| Compound | Symmetry | System | experiment | Functional | Result |
|---|---|---|---|---|---|
| monoclinic ordered GaP0.75As0.25 | Cm, no. 8 | - | GaP0.75As0.25 (alloy, F-43m): band gap 2.12 eV (300 K, indirect, single-crystal epitaxial film, optical measurement) | SCAN | calculated band gap 1.4 eV |
| orthorhombic ordered PbGe0.5Si0.5O4 | Cmm2, no. 35 | - | - | DFT-PBEsol | formation energy -1.5 eV per atom |
| monoclinic Ga6P3As2Sb | Cm, no. 8 | biaxially strained by +1% in the (010) plane | - | DFT-PBE | calculated band gap 0.2 eV |
| orthorhombic ordered Mg0.25Cd0.25Zn0.5O | Pmm2, no. 25 | -3% equibiaxial strain in (100), other strain components zero | - | DFT-PBE | mean electron effective mass 0.16 electron masses |
| FePtNi6 | P4/mmm | - | - | WC | density of states within about 0.2 eV of the Fermi level 1.202 states/eV per atom; spin polarisation near the Fermi level -64.40 %; largest spin moment on one atom 2.893 μB |
| tetragonal BaMn2F8 | I422, no. 97 | - | - | PBE+U | volume 17 Å³ per atom |
| trigonal La3FeO6 | P3m1, no. 156 | at the lattice parameters of La3LuO6 | - | DFT-PBE | mean distance to the nearest neighbour 2.294 Å; mean distance from the Fe site to its 4 nearest neighbours 2.152 Å |
| rhombohedral ordered AlAs0.25Sb0.75 | R3m, no. 160 | biaxially strained by +1% in the (0001) plane | - | DFT-PBE | calculated smallest direct gap 0.311 eV |
| Fe2P-type Pt2Ge | - | - | a = 6.68, c = 3.53 Å (Fe2P type) | DFT-PBEsol | lattice constant a 6.779 Å; lattice constant c 3.440 Å; density 16.84 g/cm³; mean distance to the nearest neighbour 2.491 Å; shortest distance from Pt to its first shell of neighbours 2.440 Å; longest distance from Pt to its first shell of neighbours 2.878 Å |
| triclinic ordered Ba0.75Ca0.25CrO3 | P1, no. 1 | - | - | PBE+U | largest spin moment on one atom 2.140 μB |
| ScIrSi3 | I4mm | - | - | DFT-PBEsol | lattice constant a 4.057 Å; lattice constant c 9.781 Å; density 6.630 g/cm³; mean distance to the nearest neighbour 2.437 Å; shortest distance from Si to its first shell of neighbours 2.279 Å; longest distance from Si to its first shell of neighbours 2.501 Å |
| trigonal InGa2Al3N6 | P3m1, no. 156 | - | - | DFT-r2SCAN | volume 12 Å³ per atom |
| CdZnSnO4 | Pmma | - | - | DFT-PBE | lowest optical phonon at the zone centre (negative if imaginary) 46.63 cm⁻¹ |
| WSSe | - | sheet, +4% uniaxial strain along a shortest lattice vector | - | Stillinger-Weber (force field) | energy relative to the unstrained cell 17.10 meV/atom; uniaxial stress, positive in tension 4.487 N/m |
| LuIn2GaO6 | R3 | - | - | MACE-MPA-0 (machine-learned potential) | bulk modulus 161 GPa |
| orthorhombic YScIn2N4 | Fmmm, no. 69 | - | - | DFT-PBE | hole mass (harmonic mean over directions) 0.498 m_e |